r2SCAN+rVV10 run on (010)-oriented wurtzite-kesterite Ag₂ZnSnS₄ surface finished: surface energy = 0.41 J m-2
r2SCAN+U+rVV10 run on CuPd(HCO3)(NO3)3 (P21), (10-1) surface (remark: perhaps lowered by a distortion) finished: surface energy = 0.38 J m-2
DFT-r2SCAN run on (101)-oriented Al₂Si₂O₇ surface (Pnma, orthorhombic) finished: surface energy = 0.87 J m-2
DFT-r2SCAN run on (310)-oriented Li₃Zn₂Be₂Al₃S₁₀ surface (Pna2₁, orthorhombic) finished: surface energy = 0.53 J m-2
DFT-r2SCAN run on Ni8GeSi7 (P-1), (01-1) surface, no spin finished: surface energy = 1.84 J m-2
DFT-r2SCAN run on (121)-oriented PbSi₉O₂₀ surface (I-4, tetragonal) (remark: perhaps lowered by a distortion) finished: surface energy = 1.36 J m-2
DFT-r2SCAN run on (101)-oriented SrLa₂Ga₂O₇ surface (I4/mmm, tetragonal) finished: surface energy = 1.24 J m-2
r2SCAN+rVV10 run on (110)-oriented Cd₁₄GeTe₁₆ surface (P-42m, tetragonal) finished: surface energy = 0.39 J m-2
r2SCAN+rVV10 run on (021)-oriented La₃GaSe₆ surface (Cmc2₁, orthorhombic) finished: surface energy = 0.60 J m-2
DFT-r2SCAN run on (11-21)-oriented Mn₂Rh₃Sb surface (P-3m1, trigonal) finished: surface energy = 1.69 J m-2
DFT-r2SCAN run on (110)-oriented Cu₁₅Sc₇Ir₈O₃₀ surface (C2/m, monoclinic) finished: surface energy = 1.45 J m-2
r2SCAN+rVV10 run on (10-11)-oriented skutterudite Sn₃Ir₂Se₃ surface (R-3, rhombohedral) finished: surface energy = 1.15 J m-2
r2SCAN+rVV10 run on (001)-oriented Ba₂Mg₄Mn₂Rh₃Pd₄ surface (Cm, monoclinic) finished: surface energy = 0.29 J m-2
DFT-r2SCAN run on (11-22)-oriented FeV₃N₄ surface (P6₃/mmc, hexagonal) finished: surface energy = 2.87 J m-2
r2SCAN+D4 run on (001)-oriented LuTe₃ surface (P2₁/m, monoclinic) finished: surface energy = 0.11 J m-2
r2SCAN+rVV10 run on (311)-oriented MoN₂ surface (Fd-3m, cubic) finished: surface energy = 0.80 J m-2